First-principles data

When orthorhombic B8 Re3 W1 (Imm2, orthorhombic) (+2.4% biaxial strain in the (001) plane, other dimensions held) is calculated with PBEsol, the density of electronic states g(E) within roughly 0.4 eV on either side of the Fermi level is 0.272 states/eV per atom and the average in-plane stress (tensile positive) is 20.43 GPa. When AgCuSn8 (C222) is calculated with PET-MAD-S 1.6 (machine-learned potential), the formation energy per atom is 0.14 eV/atom. We ran MACE-MPA-0 (machine-learned potential) on trigonal Cl1 I2 K3 (P-3m1, trigonal) and found that its softest optical mode frequency at q = 0 (negative if unstable) is 39.79 cm-1. We ran PBEsol on hexagonal Ge1 Na6 S1 (P-6m2, hexagonal) (at 2 GPa) and found that its lattice parameter a is 4.953 angstrom, its lattice parameter c is 8.725 angstrom, its crystal density is 2.174 g/cc, its avg. NN distance r_NN is 2.852 angstrom, its minimum distance from Na to its nearest neighbors is 2.810 angstrom and its maximum first-shell bond length around sodium is 3.254 angstrom.